DFT results

monoclinic ordered Sr0.5Ca0.5O2 (space group P2/c); DFT-PBEsol; ΔH_f -2.02 eV per atom
tetragonal Sn8PbSi (space group I-4); WC (remark: doubtful: it includes the strain energy of another functional's geometry); ΔH_f 0.07 eV per atom
Ca4Cu4Sb3As (space group I4mm); SevenNet-l3i5 (machine-learned potential); ΔH_f -0.67 eV per atom
tetragonal CsLiMgTe2 (space group I-4m2); DFT-PBEsol; ΔH_f -1.07 eV per atom
monoclinic Sc4InGaN6 (space group P2/m); DFT-PBEsol; ΔH_f -1.33 eV per atom
Nb6AlSn (space group Pm-3); DFT (LDA); ΔH_f -0.20 eV per atom
tetragonal Y2AlGaO4S2 (space group I4mm); rev-vdW-DF2; ΔH_f -2.75 eV per atom
tetragonal Zn2GeTe4 (space group I-42m); DFT-PBEsol; ΔH_f -0.21 eV per atom
monoclinic ordered C2Si0.5Ge2.5 (space group Cm); DFT-PBEsol; ΔH_f 0.54 eV per atom
Sr4Pt (space group P2/m); DFT (r2SCAN); ΔH_f -0.46 eV per atom
ScCu2Ga4 (space group R-3m); DFT (LDA) (remark: doubtful: it includes the strain energy of another functional's geometry); ΔH_f -0.30 eV per atom
rhombohedral SnHg3ZnTe5 (space group R3m); DFT (r2SCAN); ΔH_f -0.20 eV per atom
rhombohedral ordered In0.2Al0.8P (space group R3m); DFT (LDA); ΔH_f -0.54 eV per atom
tetragonal InLaCuGa2 (space group I-4m2); SOGGA11; ΔH_f -0.48 eV per atom
hexagonal Y2ZnC (space group P63/mmc); DFT (r2SCAN); ΔH_f -0.33 eV per atom
rhombohedral CdPbPAs (space group R3m); DFT (LDA); ΔH_f 0.11 eV per atom
Li3AsSe3S (space group Cm); DFT-PBEsol; ΔH_f -0.72 eV per atom
trigonal GaB2NAs2 (space group P3m1); hybrid DFT (HSE06) (remark: doubtful: it includes the strain energy of another functional's geometry); ΔH_f -0.26 eV per atom
orthorhombic BaSr3Ca4Sb4 (space group Amm2); hybrid DFT (HSE06); ΔH_f -1.06 eV per atom
orthorhombic SiSSe (space group I212121); DFT (r2SCAN); ΔH_f -0.63 eV per atom
tetragonal CaLa2Cd3 (space group P4/mmm); SevenNet-0 (machine-learned potential); ΔH_f -0.35 eV per atom
rhombohedral Sc2GaP (space group R-3m); r2SCAN+SOC; ΔH_f -1.08 eV per atom
orthorhombic SrCaAuZn (space group Amm2); hybrid DFT (HSE06) (remark: doubtful: it includes the strain energy of another functional's geometry); ΔH_f -0.46 eV per atom
2H delafossite AuAlO2; DFT-PBEsol; ΔH_f -1.94 eV per atom
monoclinic RbNaIn2Br4 (space group P2/m); hybrid DFT (HSE06); ΔH_f -1.26 eV per atom
tetragonal K2HgSiSe4 (space group I-42m); hybrid DFT (HSE06); ΔH_f -0.87 eV per atom
tetragonal ordered In0.75Ga0.25Sb (space group P-4m2); WC (remark: doubtful: it includes the strain energy of another functional's geometry); ΔH_f -0.07 eV per atom
tetragonal Ba2Ag2SeTeCl2 (space group P4mm); DFT (LDA) (remark: doubtful: it includes the strain energy of another functional's geometry); ΔH_f -1.50 eV per atom
rhombohedral Cd7S5Se2 (space group R3m); DFT (r2SCAN); ΔH_f -0.80 eV per atom
rhombohedral Hf2NiSn3 (space group R-3m); DFT-PBEsol; ΔH_f -0.15 eV per atom
tetragonal ordered Cd0.75Hg0.25Se (space group I-42m); DFT (r2SCAN); ΔH_f -0.63 eV per atom
monoclinic ordered Sn0.5Si0.375Ge0.125 (space group Cm); DFT-PBEsol; ΔH_f 0.10 eV per atom